- (10-10)-oriented Mg3RhPt2In3 surface [P-62m], thickness t = 6.7 Å: PBEsol density of states within about 0.2 eV of the Fermi level 0.526 states/eV per atom
- (110)-oriented Zr2RuPd surface [P4/mmm], thickness t = 6.8 Å: WC density of states within about 0.2 eV of the Fermi level 0.725 states/eV per atom